Simulation summary

formula; space group; functional; volume [Å³/atom]
Lu3NiGa5; P-62m; DFT (r2SCAN); 18.0